Relaxed structures from a DFT study of interstitial H near the interface of Si3N4 on the polar faces of Al0.25Ga0.75N

They can include metastable forms and reference structures, such as a clean host or a free molecule. Learned potentials proposed many of the starting structures, and made any amorphous part.

A periodic cell (Al20Ga55H22N146Si50, net moment 1 μB), relaxed in r2SCAN:
293
Lattice="11.4786 0 0 -0.4415 11.4701 0 -0.3003 -0.2072 23.7841" pbc="T T T"
N 0.036 6.619 0.542
N 7.493 10.406 0.619
N 10.081 1.232 0.667
N 9.16 4.393 0.703
N 6.943 1.992 0.767
N 3.802 2.715 0.836
N 0.75 3.509 0.843
N 6.075 5.019 0.771
N 2.096 8.896 0.841
N 10.543 9.687 0.829
N 4.248 11.079 0.798
N 8.304 7.347 0.933
N 5.221 8.044 0.888
N 1.609 0.421 0.974
N 3.091 5.803 0.952
Ga 6.543 0.145 1.314
Ga 8.778 2.519 1.314
Ga 10.132 7.853 1.326
Al 9.19 10.954 1.307
Al 0.361 1.671 1.376
Ga 5.592 3.239 1.434
Ga 10.951 4.865 1.399
Al 4.751 6.278 1.447
Ga 1.775 7.045 1.376
Ga 6.997 8.674 1.423
Al 0.814 10.19 1.422
Ga 3.326 0.9 1.46
Ga 2.547 4.101 1.461
Ga 7.826 5.573 1.452
Ga 3.871 9.314 1.495
N 9.185 10.915 3.223
N 6.531 0.201 3.268
N 0.335 1.755 3.295
N 8.733 2.523 3.277
N 10.947 4.837 3.314
N 10.095 7.838 3.289
N 0.842 10.074 3.332
N 3.475 0.958 3.398
N 5.647 3.308 3.354
N 2.56 4.056 3.41
N 7.806 5.547 3.374
N 4.814 6.324 3.367
N 1.722 7.109 3.373
N 6.93 8.635 3.364
N 3.879 9.317 3.416
Ga 1.662 0.442 3.929
Ga 10.067 1.229 3.93
Ga 6.968 1.992 3.945
Al 3.029 5.83 3.927
Ga 8.309 7.359 3.942
Ga 10.526 9.642 3.927
Ga 3.874 2.753 4.003
Ga 0.787 3.515 3.978
Ga 9.182 4.297 3.965
Al 6.075 5.058 3.978
Ga -0.048 6.604 3.993
Al 5.213 8.082 3.985
Al 2.119 8.853 3.999
Ga 7.433 10.424 3.954
Ga 4.34 11.142 4.002
N 1.682 0.457 5.899
N 10.079 1.224 5.885
N 6.966 1.946 5.899
N 3.884 2.751 5.937
N 0.764 3.544 5.93
N 9.24 4.3 5.909
N 6.094 5.036 5.857
N 2.989 5.843 5.851
N -0.043 6.556 5.944
N 8.318 7.365 5.888
N 5.189 8.128 5.87
N 2.155 8.85 5.898
N 10.522 9.652 5.879
N 7.402 10.455 5.903
N 4.367 11.128 5.959
Al 6.534 0.205 6.538
Ga 8.748 2.496 6.513
Ga 5.656 3.257 6.544
Ga 2.558 4.053 6.534
Al 10.972 4.802 6.531
Ga 7.861 5.564 6.494
Ga 4.765 6.322 6.515
Al 1.711 7.094 6.496
Ga 10.097 7.872 6.526
Ga 6.966 8.642 6.502
Al 3.889 9.364 6.511
Ga 9.195 10.914 6.538
Ga 3.446 0.957 6.562
Ga 0.37 1.735 6.559
Ga 0.819 10.141 6.552
N 6.53 0.212 8.436
N 10.986 4.79 8.424
N 7.819 5.556 8.429
N 1.721 7.093 8.384
N 6.941 8.625 8.444
N 3.92 9.329 8.403
N 3.419 0.997 8.524
N 0.41 1.699 8.529
N 8.748 2.501 8.453
N 5.626 3.283 8.496
N 2.606 4.005 8.491
N 4.823 6.317 8.474
N 10.098 7.908 8.469
N 0.84 10.187 8.523
N 9.203 10.913 8.489
Ga 9.192 4.314 9.031
Ga -0.045 6.604 9.033
Ga 8.309 7.36 9.021
Al 5.218 8.091 9.032
Ga 10.08 1.233 9.112
Ga 6.974 1.994 9.099
Al 3.893 2.753 9.11
Ga 0.836 3.516 9.14
Al 6.102 5.034 9.056
Ga 3.018 5.815 9.098
Ga 2.152 8.855 9.113
Ga 7.422 10.406 9.09
Ga 4.304 11.13 9.074
Al 1.712 0.451 9.169
Ga 10.552 9.69 9.192
N 6.128 5.002 10.949
N 8.342 7.381 10.928
N 5.213 8.089 10.918
N 3.901 2.762 11.007
N 9.191 4.317 10.953
N 2.968 5.842 11.044
N -0.018 6.644 10.955
N 7.429 10.411 11.048
N 4.264 11.047 11.013
N 1.683 0.452 11.091
N 10.065 1.296 11.055
N 7.037 1.979 11.065
N 0.818 3.496 11.139
N 2.183 8.803 11.079
N 10.556 9.753 11.21
Ga 10.965 4.868 11.534
Ga 6.465 0.166 11.604
Al 8.784 2.582 11.579
Ga 5.668 3.227 11.637
Ga 7.859 5.623 11.596
Ga 4.786 6.278 11.568
Ga 10.097 7.901 11.615
Ga 6.984 8.597 11.574
Al 3.93 9.266 11.617
Ga 3.47 0.965 11.72
Al 0.35 1.706 11.657
Al 1.67 7.07 11.684
Ga 2.608 4.058 11.794
Ga 9.129 11.025 11.763
Ga 0.947 10.114 11.869
H 0.226 1.511 13.234
H 3.692 1.112 13.291
N 6.107 0.014 13.438
N 8.936 2.952 13.382
N 10.795 5.204 13.461
N 8.079 5.779 13.511
N 5.025 6.122 13.463
N 9.996 7.822 13.509
N 6.991 8.296 13.462
N 1.4 7.146 13.558
N 4.072 8.692 13.565
N 5.592 3.143 13.731
N 2.971 4.288 13.664
N 9.029 -0.007 13.8
N 1.601 9.823 13.803
H 6.568 3.395 13.933
H -0.01 4.54 13.876
Si 9.149 4.569 13.943
Si 8.4 7.426 14.03
H 4.264 9.63 13.959
Si -0.209 6.846 14.131
Si 5.505 7.63 14.065
Si 4.576 4.665 14.216
H 0.473 2.667 14.294
Si 2.398 8.335 14.324
H 9.338 10.972 14.346
Si 5.638 1.349 14.472
Si 6.971 11.175 14.504
Si 8.853 1.722 14.557
N 0.578 3.4 15.008
Si 2.197 3.913 15.133
Si 0.923 10.596 15.094
N 7.286 1.385 15.161
N 1.558 0.801 15.352
N 10.693 10.639 15.488
N 9.212 4.316 15.61
N 10.125 1.842 15.733
N 3.4 2.751 15.712
N 8.469 7.864 15.74
N 4.686 0.478 15.786
N 5.705 7.671 15.777
N 6.607 10.184 15.822
N 4.737 4.849 15.945
N -0.376 6.803 15.884
Si 10.637 3.462 16.026
N 2.823 8.043 16.015
Si -0.077 0.803 16.086
Si 3.047 1.186 16.133
H 9.054 5.112 16.214
N 1.971 5.26 16.269
Si 7.049 8.6 16.354
N 1.284 10.011 16.737
Si 4.582 3.356 16.838
Si 9.811 7.591 16.774
Si 4.385 7.94 16.768
Si 5.288 10.872 16.811
H 6.47 2.072 16.965
Si 0.512 5.763 17.02
Si 3.473 5.404 17.062
Si -0.37 10.197 17.123
N 4.244 9.588 17.396
N 11.085 4.229 17.464
Si 2.511 9.17 17.456
N 5.735 2.384 17.605
H 6.817 6.048 17.705
N -0.138 0.32 17.795
N 2.611 1.362 17.776
N 10.289 8.939 17.809
N 9.404 6.449 17.974
N 4.078 6.708 17.968
N 6.845 0.113 18.083
N 3.548 4.016 18.059
N 7.084 8.769 18.073
H 2.056 0.628 18.189
H 8.769 2.173 18.296
N 0.603 6.76 18.46
Si 7.926 6.005 18.669
Si 2.733 2.739 18.78
N 9.615 2.228 18.859
Si 10.058 3.905 18.89
Si 7.33 10.35 18.857
Si 5.904 1.281 19.043
Si 10.382 0.74 19.182
N 8.361 4.441 19.212
N 2.105 8.858 19.19
Si 10.569 6.528 19.263
N 8.974 10.722 19.386
Si 10.099 9.324 19.517
Si 4.29 6.285 19.693
Si 6.517 8.141 19.666
N 1.389 3.07 19.808
Si 1.616 7.279 19.799
N 5.014 -0.089 19.871
N 3.904 2.26 19.934
N 10.945 4.971 19.936
N 5.443 4.884 20.047
N 2.577 5.873 20.135
N 7.495 6.833 20.139
N 9.877 7.798 20.212
N 4.896 7.902 20.178
N 2.17 0.33 20.333
N 6.453 2.452 20.288
Si 7.13 4.047 20.312
N 6.659 9.731 20.319
Si 1.707 10.073 20.43
Si 1.157 4.668 20.467
N -0.037 9.917 20.465
Si 4.928 3.349 20.632
Si 3.793 0.718 20.664
Si 4.849 9.734 20.704
N 11.024 1.033 20.803
Si 1.149 1.622 20.834
H -0.371 10.792 20.898
H 8.815 -0.138 21.045
Si 8.681 7.322 21.361
N 0.7 7.363 21.417
H 0.158 8.227 21.388
N 3.085 9.869 21.544
H 7.752 0.831 21.775
N 8.525 0.184 21.99
N 7.351 4.3 22.068
N 0.801 4.817 22.188
N 9.565 5.983 22.219
N 4.519 3.621 22.285
N 8.125 8.557 22.348
N 4.073 0.934 22.352
N 1.683 2.292 22.36
N 10.134 3.028 22.419
H 5.467 6.147 22.401
N 5.417 10.079 22.367
Si 10.084 1.216 22.507
Si -0.152 6.219 22.498
Si 7.147 9.923 22.521
Si 8.973 4.376 22.705
Si 5.76 4.758 22.794
Si 3.932 10.784 22.83
Si 3.395 2.403 22.893
Si 0.382 3.328 22.893
H 6.569 1.835 23.532
H 1.865 8.669 23.602
H 10.22 9.463 23.588
H 7.983 7.331 23.696
H 4.9 7.889 23.65

A periodic cell (Al20Ga55H22N146Si50, net moment 1 μB), relaxed in r2SCAN:
293
Lattice="11.4786 0 0 -0.4415 11.4701 0 -0.3003 -0.2072 23.7841" pbc="T T T"
N 10.198 1.238 0.426
N 0.088 6.641 0.562
N 7.516 10.415 0.575
N 7.023 1.991 0.754
N 3.889 2.733 0.829
N 9.253 4.42 0.757
N 6.152 5.016 0.751
N 2.149 8.902 0.829
N 10.601 9.687 0.788
N 4.28 11.09 0.795
N 1.66 0.431 0.929
N 0.834 3.546 0.881
N 8.357 7.358 0.941
N 5.274 8.048 0.876
N 3.153 5.814 0.951
Al 9.235 10.95 1.198
Ga 6.582 0.145 1.287
Al 0.439 1.696 1.339
Ga 8.855 2.534 1.262
Ga 10.18 7.863 1.333
Ga 3.377 0.919 1.442
Ga 5.675 3.251 1.428
Ga 11.032 4.899 1.439
Al 4.822 6.278 1.425
Ga 1.837 7.056 1.376
Ga 7.045 8.69 1.406
Al 0.868 10.198 1.397
Ga 2.641 4.112 1.48
Ga 7.875 5.587 1.464
Ga 3.923 9.317 1.487
N 9.232 10.939 3.142
N 6.57 0.207 3.246
N 8.799 2.513 3.223
N 0.375 1.761 3.256
N 5.704 3.311 3.35
N 11.003 4.85 3.341
N 10.139 7.85 3.291
N 0.885 10.085 3.308
N 3.512 0.968 3.382
N 2.618 4.062 3.42
N 7.854 5.55 3.381
N 4.866 6.328 3.356
N 1.769 7.116 3.372
N 6.975 8.643 3.353
N 3.921 9.322 3.408
Ga 1.704 0.449 3.916
Ga 10.116 1.226 3.909
Ga 7.022 1.99 3.921
Al 3.08 5.84 3.927
Ga 8.35 7.368 3.94
Ga 10.563 9.661 3.899
Ga 7.48 10.435 3.921
Ga 3.929 2.755 4.001
Ga 0.839 3.519 3.974
Ga 9.23 4.295 3.953
Al 6.121 5.062 3.977
Ga -0.001 6.621 4.003
Al 5.258 8.087 3.976
Al 2.16 8.862 3.99
Ga 4.38 11.148 3.988
N 1.711 0.463 5.884
N 10.111 1.225 5.863
N 7.005 1.947 5.878
N 3.919 2.752 5.933
N 0.797 3.544 5.923
N 9.27 4.295 5.896
N 6.125 5.038 5.856
N 3.021 5.849 5.85
N -0.013 6.564 5.948
N 8.348 7.368 5.884
N 5.22 8.132 5.862
N 2.182 8.856 5.889
N 10.548 9.661 5.856
N 7.437 10.46 5.878
N 4.399 11.132 5.945
Al 6.566 0.207 6.523
Ga 8.78 2.495 6.507
Ga 5.692 3.257 6.538
Ga 2.591 4.056 6.53
Al 11.001 4.803 6.524
Ga 7.892 5.565 6.49
Ga 4.796 6.326 6.514
Al 1.74 7.1 6.496
Ga 10.124 7.881 6.521
Ga 6.996 8.648 6.493
Al 3.917 9.368 6.503
Ga 0.844 10.146 6.542
Ga 9.223 10.917 6.53
Ga 3.476 0.959 6.554
Ga 0.399 1.737 6.553
N 6.549 0.212 8.423
N 8.766 2.498 8.446
N 11 4.79 8.418
N 7.837 5.554 8.425
N 1.734 7.095 8.383
N 6.956 8.627 8.436
N 3.934 9.33 8.396
N 3.435 0.996 8.514
N 0.423 1.699 8.52
N 5.646 3.28 8.489
N 2.623 4.006 8.487
N 4.839 6.317 8.472
N 10.111 7.912 8.464
N 0.851 10.188 8.512
N 9.218 10.913 8.481
Ga 9.206 4.31 9.033
Ga -0.035 6.604 9.032
Ga 8.322 7.36 9.02
Al 5.232 8.092 9.028
Ga 10.095 1.231 9.112
Ga 6.991 1.992 9.099
Al 3.909 2.753 9.105
Ga 0.849 3.516 9.138
Al 6.117 5.032 9.054
Ga 3.03 5.816 9.098
Ga 2.164 8.857 9.111
Ga 7.436 10.406 9.09
Ga 4.321 11.13 9.068
Al 1.725 0.45 9.161
Ga 10.564 9.69 9.193
N 6.127 4.997 10.947
N 8.339 7.376 10.928
N 5.212 8.086 10.913
N 3.905 2.76 11.002
N 9.191 4.306 10.955
N 2.962 5.843 11.043
N -0.028 6.641 10.954
N 7.43 10.406 11.05
N 4.268 11.045 11.006
N 1.685 0.449 11.077
N 10.069 1.289 11.055
N 7.041 1.974 11.067
N 0.817 3.492 11.136
N 2.178 8.801 11.077
N 10.554 9.747 11.211
Ga 10.962 4.864 11.539
Ga 6.465 0.161 11.611
Al 8.788 2.572 11.589
Ga 5.67 3.223 11.641
Ga 7.858 5.615 11.598
Ga 4.783 6.274 11.565
Ga 10.087 7.897 11.628
Ga 6.98 8.59 11.579
Al 3.926 9.263 11.611
Ga 3.47 0.962 11.714
Al 0.356 1.698 11.653
Al 1.656 7.068 11.687
Ga 2.606 4.055 11.789
Ga 9.128 11.02 11.771
Ga 0.942 10.116 11.867
H 0.24 1.482 13.23
H 3.665 1.1 13.284
N 6.098 0.01 13.445
N 8.943 2.931 13.396
N 10.773 5.198 13.464
N 8.056 5.756 13.516
N 5.004 6.117 13.46
N 9.956 7.816 13.523
N 6.964 8.282 13.466
N 1.354 7.154 13.558
N 4.041 8.694 13.553
N 5.577 3.137 13.737
N 2.95 4.284 13.659
N 9.017 -0.017 13.815
N 1.555 9.835 13.798
H 6.549 3.395 13.948
H -0.029 4.535 13.88
Si 9.134 4.554 13.954
Si 8.362 7.405 14.045
H 4.234 9.628 13.955
Si -0.252 6.84 14.148
Si 5.472 7.626 14.066
Si 4.552 4.663 14.218
H 0.452 2.635 14.292
Si 2.358 8.345 14.312
H 9.324 10.959 14.365
Si 5.625 1.342 14.485
Si 6.956 11.16 14.518
Si 8.843 1.707 14.58
N 0.552 3.383 14.991
Si 2.169 3.905 15.124
Si 0.869 10.581 15.105
N 7.273 1.372 15.177
N 1.518 0.777 15.404
N 10.636 10.632 15.512
N 9.2 4.293 15.62
N 3.365 2.733 15.698
N 4.66 0.465 15.784
N 10.104 1.824 15.788
N 5.656 7.661 15.778
N 8.406 7.81 15.764
N 6.584 10.162 15.831
N 4.697 4.844 15.945
N -0.456 6.764 15.903
Si 10.632 3.448 16.028
N 2.775 8.054 15.984
Si -0.104 0.775 16.146
Si 3.021 1.176 16.152
N 1.931 5.269 16.242
H 9 5.058 16.251
Si 7 8.571 16.379
N 1.212 9.953 16.727
Si 4.536 3.351 16.833
Si 9.708 7.495 16.83
Si 4.323 7.935 16.75
Si 5.254 10.85 16.809
H 6.446 2.088 16.978
Si 0.485 5.767 17.018
Si 3.425 5.404 17.059
Si -0.434 10.126 17.124
N 4.193 9.583 17.38
N -0.375 4.199 17.468
Si 2.468 9.162 17.451
N 5.681 2.365 17.598
N 2.595 1.345 17.805
H 6.756 5.798 17.846
N 10.19 8.894 17.817
N -0.154 0.245 17.853
N 3.967 6.74 17.949
N 3.473 4 18.025
N 9.284 6.346 18.042
N 6.795 0.078 18.098
N 7.033 8.742 18.102
H 2.007 0.623 18.194
H 9.025 2.095 18.177
N 0.514 6.799 18.437
Si 2.746 2.723 18.817
Si 7.829 5.783 18.849
N 9.72 2.167 18.924
Si 10.15 3.88 18.916
Si 7.28 10.319 18.882
Si 5.813 1.245 19.025
N 2.047 8.89 19.188
Si 10.408 0.65 19.263
Si 10.506 6.494 19.263
N 8.469 4.279 19.357
N 8.94 10.693 19.437
Si 10.055 9.288 19.524
Si 4.176 6.311 19.687
Si 6.486 8.088 19.698
Si 1.516 7.327 19.786
N 4.942 -0.152 19.858
N 4.012 2.273 19.9
N 1.415 3.066 19.878
N 5.204 5.037 20.019
N 10.996 4.971 19.954
N 2.462 5.929 20.101
N 7.458 6.788 20.218
N 9.854 7.773 20.224
N 4.833 7.933 20.157
N 6.461 2.352 20.255
N 2.147 0.369 20.386
N 6.651 9.695 20.369
N -0.072 9.934 20.447
Si 1.681 10.099 20.446
Si 5.063 3.481 20.525
Si 1.192 4.71 20.48
Si 7.85 3.236 20.598
Si 3.8 0.751 20.664
Si 4.78 9.688 20.701
Si 1.161 1.653 20.934
H 8.74 -0.137 21
N 10.995 1.02 20.999
H -0.436 10.716 20.999
Si 8.666 7.306 21.379
N 0.671 7.433 21.442
H 0.111 8.283 21.422
N 3.023 9.852 21.578
H 7.595 0.751 21.715
N 8.425 0.189 21.94
N 7.501 4.077 22.146
N 0.875 4.897 22.21
N 4.098 0.928 22.348
Si 9.848 1.422 22.347
N 4.675 3.586 22.252
N 9.596 6.013 22.26
N 1.749 2.339 22.421
H 5.772 6.123 22.375
N 8.136 8.548 22.365
Si 7.105 9.881 22.43
N 5.369 10.027 22.363
N 10.276 3.138 22.47
Si -0.119 6.271 22.518
Si 5.905 4.707 22.749
Si 9.075 4.423 22.779
Si 3.91 10.772 22.826
Si 3.514 2.436 22.881
Si 0.507 3.428 22.944
H 6.632 1.854 23.522
H 10.286 9.415 23.549
H 4.95 7.902 23.639
H 1.923 8.67 23.59
H 8.031 7.351 23.704

A periodic cell (Al20Ga55H22N146Si50, charge -1), relaxed in r2SCAN:
293
Lattice="11.4786 0 0 -0.4415 11.4701 0 -0.3003 -0.2072 23.7841" pbc="T T T"
N 10.209 1.254 0.337
N 0.101 6.647 0.56
N 7.498 10.35 0.591
N 7.04 1.964 0.748
N 3.918 2.73 0.84
N 9.268 4.422 0.778
N 6.162 5.012 0.781
N 2.156 8.902 0.843
N 10.604 9.683 0.774
N 4.277 11.091 0.791
N 1.672 0.432 0.92
N 0.879 3.565 0.891
N 5.272 8.035 0.91
N 3.165 5.812 0.977
N 8.366 7.356 1.02
Al 9.219 10.949 1.144
Ga 8.775 2.51 1.219
Ga 6.624 0.196 1.255
Al 0.443 1.7 1.306
Ga 10.142 7.848 1.337
Ga 3.391 0.92 1.448
Ga 5.766 3.18 1.408
Ga 1.845 7.054 1.39
Ga 7.065 8.641 1.449
Al 0.869 10.2 1.4
Ga 2.684 4.104 1.509
Ga 11.042 4.891 1.451
Ga 7.895 5.622 1.482
Al 4.837 6.265 1.453
Ga 3.941 9.322 1.495
N 9.239 10.94 3.118
N 0.385 1.761 3.238
N 8.826 2.513 3.233
N 6.57 0.187 3.263
N 10.169 7.856 3.318
N 0.893 10.09 3.312
N 3.519 0.964 3.39
N 5.706 3.309 3.364
N 2.631 4.057 3.444
N 11.017 4.851 3.353
N 7.86 5.524 3.418
N 4.874 6.323 3.384
N 1.781 7.114 3.386
N 6.969 8.64 3.405
N 3.923 9.319 3.42
Ga 1.711 0.453 3.907
Ga 10.121 1.225 3.89
Ga 7.036 1.982 3.886
Al 3.091 5.837 3.936
Ga 8.361 7.356 3.908
Ga 10.565 9.667 3.891
Ga 7.483 10.434 3.913
Ga 3.953 2.75 4.003
Ga 0.846 3.514 3.969
Ga 9.239 4.28 3.955
Al 6.13 5.046 3.987
Ga 0.01 6.623 4.011
Al 5.26 8.085 3.993
Al 2.165 8.864 3.991
Ga 4.395 11.144 3.988
N 1.716 0.462 5.884
N 10.121 1.22 5.861
N 7.013 1.943 5.877
N 3.925 2.747 5.944
N 0.803 3.539 5.927
N 9.281 4.29 5.911
N 6.127 5.034 5.875
N 3.024 5.847 5.864
N 8.356 7.363 5.883
N 5.217 8.128 5.883
N 2.183 8.855 5.897
N 10.552 9.663 5.859
N 7.447 10.459 5.887
N -0.005 6.559 5.962
N 4.4 11.129 5.957
Al 6.574 0.206 6.514
Ga 3.481 0.956 6.55
Ga 0.401 1.734 6.547
Ga 8.784 2.489 6.495
Ga 5.703 3.248 6.532
Ga 2.596 4.05 6.525
Al 11.007 4.799 6.525
Ga 7.901 5.563 6.48
Ga 4.801 6.321 6.517
Al 1.743 7.098 6.498
Ga 10.125 7.879 6.51
Ga 7.006 8.644 6.48
Al 3.919 9.367 6.506
Ga 0.845 10.146 6.535
Ga 9.227 10.917 6.525
N 6.551 0.209 8.425
N 8.769 2.493 8.446
N 11.004 4.787 8.425
N 7.841 5.551 8.428
N 1.736 7.094 8.389
N 6.958 8.624 8.437
N 3.934 9.329 8.404
N 3.436 0.994 8.519
N 0.425 1.697 8.523
N 5.649 3.275 8.495
N 2.625 4.003 8.491
N 4.84 6.313 8.481
N 10.113 7.91 8.464
N 0.853 10.187 8.515
N 9.22 10.911 8.486
Ga 9.207 4.305 9.026
Al 6.121 5.029 9.048
Ga -0.036 6.603 9.027
Ga 8.324 7.356 9.012
Al 5.235 8.09 9.022
Ga 10.097 1.229 9.107
Ga 6.995 1.988 9.092
Al 3.912 2.75 9.1
Ga 0.851 3.513 9.133
Ga 3.031 5.814 9.094
Ga 2.163 8.857 9.107
Ga 7.438 10.402 9.082
Ga 4.324 11.131 9.062
Al 1.727 0.449 9.156
Ga 10.565 9.687 9.185
N 6.127 4.997 10.947
N 8.338 7.372 10.928
N 5.212 8.085 10.912
N 3.905 2.759 11.003
N 9.19 4.302 10.956
N 2.959 5.843 11.045
N -0.033 6.639 10.955
N 4.268 11.045 11.007
N 1.685 0.449 11.076
N 10.07 1.287 11.056
N 7.042 1.971 11.07
N 0.816 3.49 11.138
N 2.175 8.8 11.078
N 7.429 10.404 11.052
N 10.552 9.745 11.212
Ga 10.96 4.862 11.536
Ga 6.465 0.16 11.61
Al 8.789 2.568 11.589
Ga 5.671 3.222 11.632
Ga 7.859 5.611 11.593
Ga 4.782 6.273 11.557
Ga 10.084 7.896 11.626
Ga 6.981 8.588 11.573
Al 3.924 9.262 11.599
Ga 3.47 0.96 11.71
Al 0.355 1.697 11.65
Al 1.651 7.067 11.684
Ga 2.603 4.054 11.782
Ga 9.128 11.018 11.764
Ga 0.937 10.118 11.859
H 0.242 1.48 13.228
H 3.665 1.1 13.285
N 6.096 0.018 13.448
N 8.945 2.926 13.4
N 10.769 5.196 13.465
N 8.051 5.747 13.518
N 4.996 6.119 13.457
N 9.944 7.813 13.524
N 6.959 8.278 13.463
N 4.033 8.699 13.543
N 1.34 7.159 13.557
N 5.575 3.142 13.738
N 2.944 4.282 13.657
N 9.011 -0.011 13.821
N 1.537 9.844 13.792
H 6.546 3.404 13.946
H -0.034 4.533 13.881
H 4.228 9.633 13.943
Si 9.134 4.548 13.955
Si 8.352 7.395 14.046
Si -0.264 6.838 14.149
Si 5.463 7.63 14.058
Si 4.545 4.664 14.212
H 0.445 2.622 14.305
Si 2.344 8.357 14.297
H 9.316 10.962 14.374
Si 5.624 1.351 14.484
Si 6.953 11.169 14.52
Si 8.845 1.708 14.589
N 0.545 3.378 14.995
Si 2.158 3.908 15.118
Si 0.838 10.576 15.102
N 7.268 1.38 15.186
N 1.499 0.769 15.416
N 10.609 10.627 15.519
N 9.197 4.284 15.623
N 3.357 2.729 15.692
N 4.663 0.481 15.797
N 10.101 1.82 15.802
N 5.646 7.671 15.77
N 8.387 7.787 15.77
N 6.583 10.166 15.829
N 4.687 4.844 15.942
N 10.998 6.754 15.904
Si 10.631 3.444 16.042
N 2.766 8.07 15.964
Si 3.006 1.174 16.148
Si -0.123 0.758 16.185
N 1.915 5.281 16.228
H 8.991 5.046 16.254
Si 6.993 8.573 16.381
Si 4.307 7.951 16.727
N 1.181 9.928 16.71
Si 4.515 3.357 16.832
Si 9.678 7.462 16.846
Si 5.256 10.848 16.806
H 6.444 2.114 16.996
Si 3.408 5.414 17.042
Si 0.469 5.771 17.018
Si -0.462 10.1 17.128
Si 2.451 9.169 17.438
N 4.179 9.595 17.369
N -0.372 4.206 17.476
N 5.684 2.396 17.625
N 2.576 1.349 17.8
H 6.782 5.606 17.829
N 10.159 8.866 17.82
N -0.163 0.206 17.878
N 3.941 6.759 17.916
N 3.439 4.005 18.007
N 6.793 0.078 18.109
N 9.261 6.292 18.061
N 7.02 8.749 18.101
H 1.972 0.634 18.18
H 9.067 2.089 18.204
N 0.483 6.818 18.43
Si 2.7 2.736 18.802
N 9.811 2.161 18.898
Si 10.184 3.856 18.946
Si 7.818 5.67 18.867
Si 7.285 10.325 18.936
Si 5.762 1.221 18.977
N 2.024 8.916 19.17
Si 10.407 0.638 19.324
Si 10.485 6.502 19.273
N 8.476 4.177 19.46
Si 10.016 9.3 19.525
N 8.932 10.689 19.452
Si 4.13 6.357 19.649
Si 6.463 8.062 19.668
Si 1.486 7.361 19.773
N 4.943 -0.116 19.857
N 3.952 2.305 19.905
N 1.39 3.102 19.869
N 5.159 5.083 19.942
N 10.995 4.991 19.964
N 2.44 5.969 20.065
N 4.8 7.939 20.127
N 7.419 6.731 20.174
N 9.795 7.784 20.228
N 6.34 2.405 20.316
N 2.138 0.39 20.369
N 6.637 9.638 20.382
N -0.097 9.947 20.441
Si 1.655 10.122 20.434
Si 4.908 3.594 20.522
Si 1.193 4.748 20.483
Si 3.775 0.764 20.664
Si 4.759 9.67 20.707
Si 7.848 3.19 20.755
Si 1.186 1.69 20.944
N 11.056 1.06 21.02
H -0.463 10.711 21.02
H 6.164 1.838 21.156
Si 8.627 7.2 21.344
N 0.649 7.473 21.413
H 0.081 8.316 21.392
N 8.479 1.734 21.514
N 3.004 9.885 21.549
H 7.72 1.368 22.084
H 7.948 10.963 22.113
N 4.651 3.64 22.244
N 7.508 4.189 22.161
N 0.963 4.981 22.21
N 4.121 0.947 22.33
Si 9.965 1.627 22.329
N 9.622 6.04 22.254
N 1.794 2.393 22.412
H 5.695 6.117 22.382
N 7.949 8.348 22.394
Si 7.053 9.842 22.428
N 5.322 9.992 22.357
N 10.397 3.29 22.48
Si -0.093 6.308 22.527
Si 9.098 4.48 22.832
Si 5.915 4.727 22.804
Si 3.901 10.783 22.834
Si 3.54 2.449 22.903
Si 0.591 3.521 22.962
H 8.02 7.872 23.33
H 10.355 9.421 23.537
H 1.93 8.669 23.605
H 4.967 7.882 23.673
